## ThGe (100)/BaZnF₄ (010) junction
r2SCAN+rVV10 results
shortest distance across the interface: 2.45 Å
interface dipole Δ: 1.22 eV